Within PET-MAD-S 1.6 (machine-learned potential), Ca2Cu3 [P-3m1] (remark: without LO-TO splitting) is found to have a highest phonon wavenumber at q = 0 (without LO–TO splitting) of 239 1/cm.
ScInSe2 [R3m] was studied in SevenNet-0 (machine-learned potential) (remark: without LO-TO splitting), where its highest phonon wavenumber at q = 0 (without LO–TO splitting) equals 212 1/cm.
Sc6Sn2N [Fm-3m] was studied in MACE-MPA-0 (machine-learned potential) (remark: without LO-TO splitting), where its highest phonon wavenumber at q = 0 (without LO–TO splitting) equals 418 1/cm.
Within DFT (PBEsol), MgZrRhZn [F-43m] (remark: without LO-TO splitting) is found to have a highest phonon wavenumber at q = 0 (without LO–TO splitting) of 275 1/cm.
Within DFT (r2SCAN), YMnGe [P4/nmm] (remark: doubtful; without LO-TO splitting) is found to have a highest phonon wavenumber at q = 0 (without LO–TO splitting) of 213 1/cm.
NbW3Mo2 [P4/mmm] was studied in PET-OMat-S (machine-learned potential) (remark: without LO-TO splitting), where its highest phonon wavenumber at q = 0 (without LO–TO splitting) equals 253 1/cm.
HgZnSe2 [I-42d] was studied in DFT (PBEsol) (remark: without LO-TO splitting), where its highest phonon wavenumber at q = 0 (without LO–TO splitting) equals 218 1/cm.
Sr2MgSn [Fm-3m] was studied in PET-MAD-S 1.6 (machine-learned potential) (remark: without LO-TO splitting), where its highest phonon wavenumber at q = 0 (without LO–TO splitting) equals 160 1/cm.
Within PET-OMat-S (machine-learned potential), Mg4IrPtAl2 [P-6m2] (remark: without LO-TO splitting) is found to have a highest phonon wavenumber at q = 0 (without LO–TO splitting) of 342 1/cm.
CdHg4Se2Te3 [R3m] was studied in DFT (PBEsol) (remark: without LO-TO splitting), where its highest phonon wavenumber at q = 0 (without LO–TO splitting) equals 167 1/cm.
MgHf3N [Cmcm] was studied in DFT (PBEsol) (remark: without LO-TO splitting), where its highest phonon wavenumber at q = 0 (without LO–TO splitting) equals 579 1/cm.
Within MACE-MPA-0 (machine-learned potential), Ti2VMoC4 [R3m] (remark: without LO-TO splitting) is found to have a highest phonon wavenumber at q = 0 (without LO–TO splitting) of 706 1/cm.